| Crystal | Space group | System | measured | Theory | Remark | Result |
|---|---|---|---|---|---|---|
| Ge2SbAuTe5 | P3m1 | -1% biaxial strain in the (0001) plane | - | PBE | - | cell parameter a 4.208 Å; c-axis length 16.38 Å; volumetric mass density 7.283 g cm⁻³; average nearest-neighbour interatomic distance 2.942 Å; shortest Au–neighbor distance in the first coordination shell 2.805 Å; longest Au–neighbour distance in the first coordination sphere 2.974 Å |
| delafossite CoPdO2 | - | uniaxial strain ε = -1.5% along [1-100] | unstrained CoPdO2 (delafossite, R-3m): a = 2.83, c = 17.743 Å | PBEsol | - | cell parameter a 2.786 Å; c-axis length 17.68 Å; volumetric mass density 8.191 g cm⁻³; average nearest-neighbour interatomic distance 1.902 Å; shortest O–neighbor distance in the first coordination shell 1.875 Å; longest O–neighbour distance in the first coordination sphere 1.984 Å |
| Na4Mn4PAs3 | Pmm2 | spins ferromagnetic | - | PBEsol | - | cell parameter a 3.768 Å; length of lattice vector b 7.548 Å; c-axis length 7.245 Å; volumetric mass density 4.572 g cm⁻³; average nearest-neighbour interatomic distance 2.518 Å |
| Ru3Ni3P4 | Pmm2 | - | - | r2SCAN | - | D(E) averaged from about 0.2 eV below to about 0.2 eV above EF 0.374 states/eV per atom; spin polarisation near the Fermi level -17.72 %; max. atomic spin moment ms 0.339 μB |
| CuSe | - | nanosheet | - | PBE | - | D(E) averaged from about 0.2 eV below to about 0.2 eV above EF 0.734 states/eV per atom |
| TiZrBa2O6 | P4/mmm | uniaxial strain ε = -1% along [001] | - | r2SCAN | - | me* 0.67 m_e |
| ZrHf2GeS8 | P-42m | at 5 GPa | - | LDA | - | volume 18.1 Å^3/atom |
| Hf3NbN4 | Pm-3m | - | - | PBEsol | - | ΔHf -1.71 eV per atom |
| Zn4MnS5 | P3m1 | sheared by +1.5% between the [0001] and [1-100] axes | - | PBE | - | calculated energy gap 0.37 eV |
| MoS2 | - | nanosheet, cell parameters taken from MoSe2 | - | PBE | without LO-TO splitting | top zone-centre optical mode 436 cm⁻¹ |
| AgAu | P63/mmc | cell parameters taken from AuSn | - | PBEsol | - | D(E) averaged from about 0.2 eV below to about 0.2 eV above EF 0.305 states/eV per atom; avg. Fermi velocity vF 8.335 10⁵ m/s |
| PtTiS2Te2 | - | nanosheet | - | PBE | - | calculated energy gap 0.00 eV |